Task: estimate the r2SCAN+rVV10 result for an N DB with two Si back bonds near the Si3N4/Al0.25Ga0.75N interfaces on the polar faces (2.4 Å into the amorphous Si3N4 from interface 2, the N face, (000-1), of Al0.25Ga0.75N against Si3N4, total charge 0, reaction: N• + H2 → N-H + H) (remark: one path at one site in one model; an end point may not be fully relaxed; the end differs between HSE06 and r2SCAN; not checked against measurements).
Answer: energy of the transition state relative to the final state 0.84 eV and E_FS − E_IS 0.08 eV